Simulation summary

compound, symmetry, method, volume [A^3/atom]
B3N2P, I-4m2, AM05, 7.6
TaTi2Mo5, I4/mmm, r2SCAN+SOC, 15.9